Simulation summary

Q: What does HSEsol give for Ba1 Cd2 P2 (I4/mmm)?
A: The net magnetic moment μ is 0.00 μB per atom.

Q: What does r²SCAN give for Ga1 Lu3 N1 (Pm-3m)?
A: The net magnetic moment μ is 0.00 μB per atom.

Task: estimate the r²SCAN result for Rb2Na3TlO4 (Ibam).
Answer: net magnetic moment μ 0.00 μB per atom

Q: What does r²SCAN+rVV10 give for K2CoS2 (Ibam)?
A: The net magnetic moment μ is 0.00 μB per atom.

Q: What does r²SCAN give for Co1 Hf1 (Pnma)?
A: The net magnetic moment μ is 0.00 μB per atom.

Task: estimate the r²SCAN result for B1 Ge2 Ir3 Mn3 (P-6).
Answer: net magnetic moment μ 0.00 μB per atom

Q: What does r²SCAN give for Os2 Pa1 Sc1 (Fm-3m)?
A: The net magnetic moment μ is 0.00 μB per atom.

Q: What does GGA-PBE give for Co4 Cr1 Mn1 Si2 (P4/mmm)?
A: The net magnetic moment μ is 1.12 μB per atom.